formula, symmetry, case, method, defect formation energy [eV]
Bi3Sr4Ba4SbTe2, No. 5, "V_Te^× defect, Te-rich", r²SCAN+rVV10, 4.57